- Ir1 La1 Sn3, (100) slab, about 10 Å thick (on the ordered crystal's own axes), with Al for the outermost Sn: DFT (PBEsol) mean nearest-neighbour (NN) spacing 2.667 Å, z_max − z_min of the atomic positions 7.493 Å, separation between a replacement atom and the closest atom in the rest of the thin film 2.399 Å
- MgY2Au, (110) film, about 8 Å thick, with Hg for the outermost Au: v2-sregTM calculated bandgap energy 0.00 eV
- Zr2Ru3In (space group P4/mmm), neutral In-on-Ru antisite (next to 4 In, 6 Ru and 4 Zr), 24-atom cell: SCAN+rVV10 DOS within ~0.4 eV of EF 0.285 states/eV per atom
- Hf1 O4 S4 Ti1 Zr2 (space group C2): DFT (LDA) (remark: doubtful: it includes the strain energy of another functional's geometry) mixing energy relative to HfZr₂TiO₈ and HfZr₂TiS₈ in the C222 structure 204.7 meV per atom
- TiAl3-type Pd₃In (space group I4/mmm), Ag incorporated on the In sublattice, 1 in 8: hybrid DFT (HSE06) DOS within ~0.4 eV of EF 0.328 states/eV per atom
- Pt1 Ru6 (space group R-3m): HSE12s DOS within ~0.2 eV of EF 0.900 states/eV per atom
- Ag2 Hg1 O1 Se2 Si1 Te1 (space group Cm): BEEF-vdW (remark: doubtful: the gap is so narrow that the bands may be inverted) harmonic mean of the directional hole effective masses 0.669 m_0
- In4 Mg1 Sr5, (110) slab, about 9 Å thick, with Ga for the outermost In: DFT (PBEsol) DOS within ~0.2 eV of EF 0.920 states/eV per atom
- Al1 Mo2 W1 (space group P4₂/mmc): DFT (PBEsol) K0 249 GPa
- Ca1 Sb1 (space group P6₃/mmc): GAM V/N 34.4 Å³ per atom
- Ga2 In2 P1 Sb3 (space group P3m1), (11-20) face, 10.8 Å film: DFT (PBEsol) ionization potential (IP) 4.74 eV
- C3 O2 Zr6 (space group C2/m), (110) face, 14.1 Å film: hybrid DFT (HSE06) calculated bandgap energy 0.00 eV
- Pt9Zn2Sn (space group P4/mmm), Ni substituting for Pt (site 1 of 4), 1 in 18: DFT (PBEsol) substitutional energy 0.16 eV
- K1 O1 Rb1 S2 Sn2 (space group C2/m): DFT (r2SCAN) V/N 31.0 Å³ per atom
- Ba2 Ga1 Pt1 (space group R3m): rev-vdW-DF2 DOS within ~0.2 eV of EF 1.045 states/eV per atom
- Mn7Fe (space group Fm-3m), neutral Fe-on-Mn antisite (next to 12 Mn), 32-atom cell: DFT (PBEsol) (remark: doubtful) total magnetization of the cell 2.068 μ_B
- Br4 Nb1 O1 Tl1 (space group C2), 2D sheet, 2 layers: r²SCAN+rVV10 cleaving energy 0.26 J/m^2
- Hf1 Pt1 Se6 Zr1 (space group P3m1), P incorporated on the Se sublattice (site 6 of 6), 1 in 24: PET-MAD-S 1.6 (machine-learned potential) (remark: doubtful: it includes the strain energy of another functional's geometry) substitutional energy 0.80 eV
- Cl3 Li2 Tl1, (010) slab, about 8 Å thick (on the ordered crystal's own axes), with In for the outermost Tl: TASK ionization potential (IP) 6.61 eV
- La2NiGaSi2 (space group Imm2), (100) surface, 6.2 Å film: AM05 calculated bandgap energy 0.00 eV
- tetragonal BaTiO₃, neutral O-site vacancy (next to 2 Ti), 30-atom cell: DFT (PBEsol) (remark: doubtful: the moment doesn't fit the electron count, so bands are partly filled on this k-mesh) calculated widest DOS gap near the Fermi level EF 1.823 eV, calculated HOMO-LUMO energy gap ΔEHL 0.000 eV; vs expt.: undoped BaTiO3 (P4mm): band gap = 3.1 eV (single crystal)
- Al2 Ga1 In3 P6 (space group Cm): DFT (r2SCAN) lattice parameter a 17.56 Å, lattice parameter b 4.014 Å, lattice parameter c 8.035 Å
- Cd3S2Te (space group Imm2), (010) surface, 19.3 Å film: DFT (PBEsol) ionization potential (IP) 5.28 eV
- ScAgCr2O8 (space group I-4m2), Nb substituting for Cr (site 2 of 2), 1 in 6: r²SCAN+rVV10 calculated widest DOS gap near the Fermi level EF 0.436 eV, calculated HOMO-LUMO energy gap ΔEHL 0.000 eV
- AlVO4 (space group Fd-3m): TM V/N 11.0 Å³ per atom
- Y2LuNi3In3 (space group Amm2): optPBE-vdW (remark: doubtful: it includes the strain energy of another functional's geometry) formation energy per atom -0.52 eV/atom
- Sr4Mg3Al (space group P4/mmm), (110) surface, 11.4 Å film: DFT (PBEsol) work function Φ 2.76 eV
- Co4 Ni3 Pt1 (space group R3m): DFT (PBEsol) magnetization M 1.12 Bohr magnetons per atom
- W6Ni7 (space group R-3m), (10-11) surface, 12.1 Å film: vdW-DF3-opt1 (remark: doubtful: it includes the strain energy of another functional's geometry) surface energy σ 3.34 J/m^2
- Pt5 Rh4, (110) slab, about 12 Å thick ({100} on the underlying cubic axes), with Pd for the outermost Pt: hybrid DFT (HSE06) work function Φ 5.07 eV
- Ba1 Ca1 In1 Zn1 (space group F-43m): DFT (r2SCAN) formation energy per atom -0.34 eV/atom
- ε-MoO₃, Bi incorporated on the Mo sublattice, 25% Bi: rMGGAC (remark: doubtful: differences from other cells or methods may come from unequal k-meshes, smearings or other settings) largest atomic spin magnetic moment 0.793 μ_B